Computed values

Formula; Space group; System; Method; Remark; mh* (harmonic average over directions) [m0]
KBiTi2O6; P4/mmm; -; GGA-PBEsol; doubtful; 1.517
Li5SbO; F-43m; in the Li5BiO lattice; GGA-PBE; -; 0.222